Computed values

Calculations on tetragonal FeW$_5$ (P4/mmm) with MACE-MPA-0 (machine-learned potential) yield a polycrystalline shear modulus in the Voigt-Reuss-Hill approximation of 117.7 GPa, a polycrystalline Young's modulus (Hill) of 314.8 GPa, a C$_{11}$ of 495.9 GPa, a C$_{12}$ of 260.9 GPa, a C$_{13}$ of 234.4 GPa and a C$_{33}$ of 462.0 GPa.
With MACE-MPA-0 (machine-learned potential), we obtain for tetragonal NiLaCa$_2$Ba (P4/mmm) a polycrystalline shear modulus in the Voigt-Reuss-Hill approximation of 11.19 GPa, a polycrystalline Young's modulus (Hill) of 28.79 GPa, a C$_{11}$ of 32.91 GPa, a C$_{12}$ of 11.72 GPa, a C$_{13}$ of 18.28 GPa and a C$_{33}$ of 46.99 GPa.
With SevenNet-l3i5 (machine-learned potential), we obtain for Ca4ZnSe5 (I-4m2) a polycrystalline shear modulus in the Voigt-Reuss-Hill approximation of 7.84 GPa, a polycrystalline Young's modulus (Hill) of 22.00 GPa, a C$_{11}$ of 49.25 GPa, a C$_{12}$ of 25.94 GPa, a C$_{13}$ of 35.48 GPa and a C$_{33}$ of 46.13 GPa.
Calculations on rhombohedral InCdSbSe (R3m) with DFT-PBEsol yield a polycrystalline shear modulus in the Voigt-Reuss-Hill approximation of 18.01 GPa, a polycrystalline Young's modulus (Hill) of 47.74 GPa, a C$_{11}$ of 74.20 GPa, a C$_{12}$ of 33.14 GPa, a C$_{13}$ of 29.10 GPa and a C$_{33}$ of 78.52 GPa.
Calculations on Sr2ZnSi (Amm2) with PET-OMAD-S (machine-learned potential) yield a polycrystalline shear modulus in the Voigt-Reuss-Hill approximation of 19.86 GPa, a polycrystalline Young's modulus (Hill) of 49.75 GPa, a Voigt-Reuss-Hill Poisson ratio ν$_{VRH}$ of 0.252, a longitudinal sound speed in the polycrystalline material of 3.911 km s⁻¹, a transverse elastic wave velocity in the polycrystal of 2.251 km s⁻¹ and an elastic Debye temperature θ$_D$ of 243.8 K.
Calculations on tetragonal AcAgPH (P4/nmm) with SevenNet-0 (machine-learned potential) yield a polycrystalline shear modulus in the Voigt-Reuss-Hill approximation of 29.60 GPa, a polycrystalline Young's modulus (Hill) of 79.01 GPa, a C$_{11}$ of 139.6 GPa, a C$_{12}$ of 70.45 GPa, a C$_{13}$ of 72.05 GPa and a C$_{33}$ of 72.55 GPa.
With MACE-MPA-0 (machine-learned potential), we obtain for HfNbCGa (P63mc) a polycrystalline shear modulus in the Voigt-Reuss-Hill approximation of 85.53 GPa, a polycrystalline Young's modulus (Hill) of 215.4 GPa, a C$_{11}$ of 269.3 GPa, a C$_{12}$ of 105.3 GPa, a C$_{13}$ of 100.8 GPa and a C$_{33}$ of 202.8 GPa.
With LC-ωPBE, we obtain for cubic Tl$_2$SBr$_6$ (Fm$\bar{3}$m) a polycrystalline shear modulus in the Voigt-Reuss-Hill approximation of 8.56 GPa, a polycrystalline Young's modulus (Hill) of 21.59 GPa, a C$_{11}$ of 23.89 GPa, a C$_{12}$ of 10.72 GPa, a C$_{44}$ of 10.20 GPa and a maximum zone-centre vibrational frequency of the computational cell of 291.7 cm-1.
With PET-OMat-S (machine-learned potential), we obtain for trigonal WVCN (P3m1) a polycrystalline shear modulus in the Voigt-Reuss-Hill approximation of 230.1 GPa, a polycrystalline Young's modulus (Hill) of 562.6 GPa, a C$_{11}$ of 639.4 GPa, a C$_{12}$ of 171.0 GPa, a C$_{13}$ of 154.7 GPa and a C$_{33}$ of 816.8 GPa.
With MACE-MPA-0 (machine-learned potential), we obtain for MgHg4STe4 (Imm2) a polycrystalline shear modulus in the Voigt-Reuss-Hill approximation of 14.52 GPa, a polycrystalline Young's modulus (Hill) of 38.51 GPa, a Voigt-Reuss-Hill Poisson ratio ν$_{VRH}$ of 0.326, a longitudinal sound speed in the polycrystalline material of 2.914 km s⁻¹, a transverse elastic wave velocity in the polycrystal of 1.481 km s⁻¹ and an elastic Debye temperature θ$_D$ of 152.0 K.
Calculations on orthorhombic Ir$_2$MoTi$_3$ (Cmmm) with PET-OMAD-S (machine-learned potential) yield a polycrystalline shear modulus in the Voigt-Reuss-Hill approximation of 84.29 GPa, a polycrystalline Young's modulus (Hill) of 222.5 GPa, a Voigt-Reuss-Hill Poisson ratio ν$_{VRH}$ of 0.320, a longitudinal sound speed in the polycrystalline material of 5.202 km s⁻¹, a transverse elastic wave velocity in the polycrystal of 2.676 km s⁻¹ and an elastic Debye temperature θ$_D$ of 364.5 K.
Calculations on Ni6Ga4AlIn (I4/mmm) with PET-OMat-S (machine-learned potential) yield a polycrystalline shear modulus in the Voigt-Reuss-Hill approximation of 47.26 GPa, a polycrystalline Young's modulus (Hill) of 127.8 GPa, a maximum zone-centre vibrational frequency of the computational cell of 253.7 cm-1, an enthalpy of mixing ΔH$_{mix}$ from the P4/mmm end members Ni$_3$Ga$_2$Al and Ni$_3$Ga$_2$In of 25.02 meV per atom, a Voigt-Reuss-Hill Poisson ratio ν$_{VRH}$ of 0.352 and a longitudinal sound speed in the polycrystalline material of 4.986 km s⁻¹.
Calculations on HfNbC2 (P4/mmm) with PET-OMAD-S (machine-learned potential) yield a polycrystalline shear modulus in the Voigt-Reuss-Hill approximation of 160.0 GPa, a polycrystalline Young's modulus (Hill) of 396.6 GPa, a C$_{11}$ of 460.4 GPa, a C$_{12}$ of 203.3 GPa, a C$_{13}$ of 95.73 GPa and a C$_{33}$ of 573.6 GPa.
With PET-OMAD-S (machine-learned potential), we obtain for CuAl4Si (R-3m) a polycrystalline shear modulus in the Voigt-Reuss-Hill approximation of 32.24 GPa, a polycrystalline Young's modulus (Hill) of 86.14 GPa, a C$_{11}$ of 138.2 GPa, a C$_{12}$ of 62.38 GPa, a C$_{13}$ of 63.25 GPa and a C$_{33}$ of 134.0 GPa.
Calculations on trigonal MgSrNI (P$\bar{3}$m1) with PET-MAD-S 1.6 (machine-learned potential) yield a polycrystalline shear modulus in the Voigt-Reuss-Hill approximation of 26.85 GPa, a polycrystalline Young's modulus (Hill) of 69.21 GPa, a C$_{11}$ of 104.3 GPa, a C$_{12}$ of 42.39 GPa, a C$_{13}$ of 21.72 GPa and a C$_{33}$ of 111.8 GPa.
With PET-OMAD-S (machine-learned potential), we obtain for rhombohedral Ga$_2$Sc$_2$AlN$_5$ (R$\bar{3}$m) a polycrystalline shear modulus in the Voigt-Reuss-Hill approximation of 131.9 GPa, a polycrystalline Young's modulus (Hill) of 329.4 GPa, a C$_{11}$ of 433.7 GPa, a C$_{12}$ of 123.9 GPa, a C$_{13}$ of 96.26 GPa and a C$_{33}$ of 468.2 GPa.
With PET-OMat-S (machine-learned potential), we obtain for trigonal TaGeAs (P3$_2$12) a polycrystalline shear modulus in the Voigt-Reuss-Hill approximation of 66.56 GPa, a polycrystalline Young's modulus (Hill) of 173.2 GPa, a maximum zone-centre vibrational frequency of the computational cell of 221.3 cm-1, an enthalpy of mixing ΔH$_{mix}$ from the P6222 end members TaGe$_2$ and TaAs$_2$ of 15.22 meV per atom, a Voigt-Reuss-Hill Poisson ratio ν$_{VRH}$ of 0.301 and a longitudinal sound speed in the polycrystalline material of 4.641 km s⁻¹.
With MEAM (force field), we obtain for CrMn2Ni (Fm-3m) a polycrystalline shear modulus in the Voigt-Reuss-Hill approximation of 34.60 GPa, a polycrystalline Young's modulus (Hill) of 96.80 GPa, a C$_{11}$ of 166.7 GPa, a C$_{12}$ of 156.3 GPa, a C$_{44}$ of 91.97 GPa and a Voigt-Reuss-Hill Poisson ratio ν$_{VRH}$ of 0.399.
Calculations on tetragonal Au$_4$Cs$_6$BrCl (I4/mmm) with PET-MAD-S 1.6 (machine-learned potential) yield a polycrystalline shear modulus in the Voigt-Reuss-Hill approximation of 8.08 GPa, a polycrystalline Young's modulus (Hill) of 20.19 GPa, a maximum zone-centre vibrational frequency of the computational cell of 105.0 cm-1, an enthalpy of mixing ΔH$_{mix}$ from the P4/mmm end members Cs$_3$Au$_2$Br and Cs$_3$Au$_2$Cl of 2.028 meV per atom, a Voigt-Reuss-Hill Poisson ratio ν$_{VRH}$ of 0.249 and a longitudinal sound speed in the polycrystalline material of 1.986 km s⁻¹.
With MACE-MPA-0 (machine-learned potential), we obtain for Ba4Ge3O10 (I4/mmm) a polycrystalline shear modulus in the Voigt-Reuss-Hill approximation of 67.16 GPa, a polycrystalline Young's modulus (Hill) of 168.7 GPa, a C$_{11}$ of 180.1 GPa, a C$_{12}$ of 81.68 GPa, a C$_{13}$ of 80.14 GPa and a C$_{33}$ of 192.9 GPa.
Calculations on tetragonal Al$_6$CoSr (P4/mmm) with PET-OMat-S (machine-learned potential) yield a polycrystalline shear modulus in the Voigt-Reuss-Hill approximation of 44.89 GPa, a polycrystalline Young's modulus (Hill) of 110.1 GPa, a C$_{11}$ of 120.9 GPa, a C$_{12}$ of 34.37 GPa, a C$_{13}$ of 44.61 GPa and a C$_{33}$ of 113.6 GPa.
Calculations on tetragonal VTa$_2$ (I4/mmm) with PET-OMAD-S (machine-learned potential) yield a polycrystalline shear modulus in the Voigt-Reuss-Hill approximation of 31.48 GPa, a polycrystalline Young's modulus (Hill) of 89.05 GPa, a C$_{11}$ of 235.3 GPa, a C$_{12}$ of 149.2 GPa, a C$_{13}$ of 135.8 GPa and a C$_{33}$ of 249.3 GPa.
With SevenNet-l3i5 (machine-learned potential), we obtain for tetragonal Y$_2$Sb (P4/nmm) a polycrystalline shear modulus in the Voigt-Reuss-Hill approximation of 21.21 GPa, a polycrystalline Young's modulus (Hill) of 57.45 GPa, a C$_{11}$ of 83.92 GPa, a C$_{12}$ of 58.09 GPa, a C$_{13}$ of 47.33 GPa and a C$_{33}$ of 122.6 GPa.
With PET-OMAD-S (machine-learned potential), we obtain for hexagonal InAuZr (P6$_3$/mmc) a polycrystalline shear modulus in the Voigt-Reuss-Hill approximation of 28.37 GPa, a polycrystalline Young's modulus (Hill) of 78.76 GPa, a C$_{11}$ of 176.5 GPa, a C$_{12}$ of 132.0 GPa, a C$_{13}$ of 60.87 GPa and a C$_{33}$ of 200.1 GPa.
With PET-OMat-S (machine-learned potential), we obtain for InGa2B2As5 (R3m) a polycrystalline shear modulus in the Voigt-Reuss-Hill approximation of 39.62 GPa, a polycrystalline Young's modulus (Hill) of 100.1 GPa, a C$_{11}$ of 114.6 GPa, a C$_{12}$ of 39.84 GPa, a C$_{13}$ of 42.00 GPa and a C$_{33}$ of 168.0 GPa.
Calculations on cubic Na$_6$OTe$_2$ (Fm$\bar{3}$m) with DFT-PBEsol yield a polycrystalline shear modulus in the Voigt-Reuss-Hill approximation of 11.22 GPa, a polycrystalline Young's modulus (Hill) of 28.36 GPa, a C$_{11}$ of 39.99 GPa, a C$_{12}$ of 10.02 GPa and a C$_{44}$ of 9.23 GPa.
Calculations on Cd3HgSTe3 (P3m1) with DFT-PBEsol yield a polycrystalline shear modulus in the Voigt-Reuss-Hill approximation of 13.54 GPa, a polycrystalline Young's modulus (Hill) of 36.85 GPa, a C$_{11}$ of 62.35 GPa, a C$_{12}$ of 36.94 GPa, a C$_{13}$ of 31.19 GPa and a C$_{33}$ of 73.56 GPa.
Calculations on YLuZrP3 (Cmcm) with PET-OMat-S (machine-learned potential) yield a polycrystalline shear modulus in the Voigt-Reuss-Hill approximation of 64.82 GPa, a polycrystalline Young's modulus (Hill) of 159.3 GPa, a maximum zone-centre vibrational frequency of the computational cell of 322.7 cm-1, an enthalpy of mixing ΔH$_{mix}$ from the I4/mmm end members Y$_2$ZrP$_3$ and Lu$_2$ZrP$_3$ of 3.284 meV per atom, a Voigt-Reuss-Hill Poisson ratio ν$_{VRH}$ of 0.229 and a longitudinal sound speed in the polycrystalline material of 5.535 km s⁻¹.
Calculations on monoclinic AlCsTe$_2$ (C2/c) with PET-OMat-S (machine-learned potential) yield a polycrystalline shear modulus in the Voigt-Reuss-Hill approximation of 4.31 GPa, a polycrystalline Young's modulus (Hill) of 11.23 GPa, a maximum zone-centre vibrational frequency of the computational cell of 349.8 cm-1, a Voigt-Reuss-Hill Poisson ratio ν$_{VRH}$ of 0.301, a longitudinal sound speed in the polycrystalline material of 1.963 km s⁻¹ and a transverse elastic wave velocity in the polycrystal of 1.046 km s⁻¹.
With SevenNet-0 (machine-learned potential), we obtain for monoclinic Ni$_6$PtPd$_2$Mn$_3$ (C2/m) a polycrystalline shear modulus in the Voigt-Reuss-Hill approximation of 50.52 GPa, a polycrystalline Young's modulus (Hill) of 133.7 GPa, a maximum zone-centre vibrational frequency of the computational cell of 242.4 cm-1, an enthalpy of mixing ΔH$_{mix}$ from the P4/mmm end members MnPtNi$_2$ and MnPdNi$_2$ of -4.384 meV per atom, a Voigt-Reuss-Hill Poisson ratio ν$_{VRH}$ of 0.324 and a longitudinal sound speed in the polycrystalline material of 4.357 km s⁻¹.
With DFT-PBEsol, we obtain for monoclinic Sn$_3$Ge$_3$SeS$_3$Te$_2$ (Cm) a polycrystalline shear modulus in the Voigt-Reuss-Hill approximation of 21.84 GPa, a polycrystalline Young's modulus (Hill) of 55.16 GPa, a maximum zone-centre vibrational frequency of the computational cell of 218.6 cm-1, an enthalpy of mixing ΔH$_{mix}$ from the Cm end members Sn$_3$Ge$_3$Se$_4$Te$_2$ and Sn$_3$Ge$_3$S$_4$Te$_2$ of -0.177 meV per atom, a Voigt-Reuss-Hill Poisson ratio ν$_{VRH}$ of 0.263 and a longitudinal sound speed in the polycrystalline material of 3.457 km s⁻¹.
Calculations on orthorhombic Rh$_2$TiHfBa$_2$Sb$_4$ (C222) with PET-OMAD-S (machine-learned potential) yield a polycrystalline shear modulus in the Voigt-Reuss-Hill approximation of 16.63 GPa, a polycrystalline Young's modulus (Hill) of 45.70 GPa, a Voigt-Reuss-Hill Poisson ratio ν$_{VRH}$ of 0.374, a longitudinal sound speed in the polycrystalline material of 3.270 km s⁻¹, a transverse elastic wave velocity in the polycrystal of 1.466 km s⁻¹ and an elastic Debye temperature θ$_D$ of 167.0 K.